First-principles data

We ran DFT (PBE) on Pb₂SnTiO₆ (space group Pmm2, No. 25) and found that its CBM effective mass is 0.81 m_0.

When defect chalcopyrite CdAl₂Te₄ (biaxially strained by -1.5% in the (001) plane) is calculated with r2SCAN+rVV10, the directionally averaged hole effective mass (harmonic mean) is 0.300 m_0.

We ran r2SCAN meta-GGA on BaSrHf2O6 (space group Amm2) (remark: doubtful) and found that its V/N is 14.1 Å³/atom.

When chalcostibite CuSbS₂ is calculated with PBE+D3(BJ), the directionally averaged hole effective mass (harmonic mean) is 4.615 m_0.

We ran DFT (PBEsol) on TaFe₆Si₆ (space group P6/mmm, No. 191) (remark: not the ground state) and found that its density of electronic states g(E) within roughly 0.4 eV on either side of the Fermi level is 0.887 states/eV per atom, its electron spin polarization in an energy window around EF is -45.70 % and its maximum atom-resolved spin moment is 1.215 Bohr magnetons.

When ordered Hf₀.₅Zr₁.₅WN₃ (space group P3̄m1, No. 164) is calculated with r2SCAN meta-GGA, the density of electronic states g(E) within roughly 0.4 eV on either side of the Fermi level is 0.369 states/eV per atom.

When wurtzite SiC (under +2.25% shear between [11̄00] and [0001]) is calculated with GW (G0W0@PBE), the theoretical band gap is 3.08 eV. Measurements on unstrained SiC (2H, P63mc) find a band gap of 3.2 eV.

When AlB2N3 (space group R32) is calculated with rVV10, the V/N is 10.5 Å³/atom.

We ran rev-vdW-DF2 on δ′-NbN (space group P63/mmc) and found that its theoretical band gap is 0.00 eV. In experiments on NbN (δ, cubic, Fm-3m), the band gap is 0 eV (a metal, no gap).

We ran DFT (PBEsol) on LaNi₂B₂C (space group I4/mmm, No. 139) (constrained to the LuNi₂B₂C lattice) (remark: doubtful) and found that its density of electronic states g(E) within roughly 0.2 eV on either side of the Fermi level is 0.496 states/eV per atom.

When ordered W₀.₂₅Mo₀.₇₅Se₀.₅Te₁.₅ (space group P3m1, No. 156) is calculated with rev-vdW-DF2, the E_form is -0.27 eV atom⁻¹.

We ran DFT (PBE) on Zr₂Fe₂AsI (space group R3m, No. 160) (at p = 2.5 GPa) and found that its V/N is 17.6 Å³/atom.

When B20 MnSi (space group P2₁3, No. 198) is calculated with DFT (PBE), the length of lattice vector a is 4.518 Å, the volumetric mass density is 5.980 g/cm^3, the average distance from each atom to its closest neighbor is 2.279 Å, the minimum first-shell distance around Si is 2.279 Å and the maximum first-shell bond length around silicon is 2.793 Å. Experiment gives it a = 4.557 Å (cubic) and a density of 5.826 g/cm³ (X-ray).

We ran DFT-LDA on ordered Hf₀.₂Zr₀.₈O₂ (space group I4/m, No. 87) (biaxially strained by -0.75% in the (001) plane) and found that its directionally averaged hole effective mass (harmonic mean) is 0.699 m_0.

When NbWSi₄ (space group Amm2, No. 38) (biaxially strained by +2.4% in the (010) plane) is calculated with DFT (PBE), the V/N is 14.8 Å³/atom.

When HfZrN2 (space group C2/m) (+3% uniaxial strain along [100], other dimensions held) is calculated with DFT (PBE), the average distance from each atom to its closest neighbor is 2.278 Å, the minimum first-shell distance around N is 2.264 Å and the maximum first-shell bond length around nitrogen is 2.347 Å.